| formula | space group | case | theory | ionization energy [eV] |
|---|---|---|---|---|
| CdP2SnS6 | R-3, #148 | two-dimensional structure, layer number N = 1 | r2SCAN meta-GGA | 5.86 |